| Compound | Case | Theory | Remark | Result |
|---|---|---|---|---|
| α-cristobalite SiO2(101) with 4.9 single silanols per nm² | C atom (in C6H18N3Zr; bonded to 2 H, N and C; one of 2 alike) of the adsorbed product of the step O-Zr(NEtMe)3* + NH3 → O-Zr(NH2)(NEtMe)2* + HNEtMe (earlier: Zr(NEtMe)4 binds at O-H and loses NEtMe as HNEtMe), coverage 0.61 per nm² | HSE06 ΔSCF on r2SCAN+rVV10 geometries | its lab check passed, but had no case like this; the product may have lower forms | binding energy E$_b$ of the carbon 1s level with respect to the vacuum level of the surface without adsorbates (calibrated to one measured line) 290.73 eV |
| aqueous cleavage of the Ge-O bond of GeH(GeH3)2-OH (a cluster model of germanium) by water | 3 additional explicit water molecules, pure water, associative mechanism | ωB97M-V/C-PCM//B3LYP-D4 | this method missed its lab check; the change with temperature is unreliable | log10 of the reaction rate per bond in 1/s from the Eyring equation for pure water at 80 °C -4.5; log10 of the reaction rate per bond in 1/s from the Eyring equation for pure water at 160 °C -2.8 |
| perovskite SrTiO$_3$:Na,Nb (1 Na_Sr + 1 Nb_Ti per 8 f.u.) | one fully relaxed SQS supercell, Cm symmetry, a$_{pc}$ ≤ b$_{pc}$ ≤ c$_{pc}$ | r2SCAN+rVV10 | not checked against measurements; omits the quantum motion that keeps real SrTiO3 non-polar; includes local shifts around the defects | average polar displacement of Ti along a 0.065 angstrom; mean polar off-centring of titanium along the b axis 0.057 angstrom; average polar displacement of Ti along c 0.057 angstrom |
| a free-standing (111) film of 5 cation layers cut from polar orthorhombic (Pca21) HfO2 | polar axis c, with 1 × (3 O replaced by 2 N) on each face per 45 Å² cell | one-shot HSE06 on r2SCAN+rVV10 orbitals and geometries | not checked against measurements; the k-mesh can miss a band edge | electron affinity of the P+ face measured from the bulk E$_C$ 0.39 eV; E$_{vac}$ − E$_{CBM}$(bulk) at the negative polar face 1.87 eV |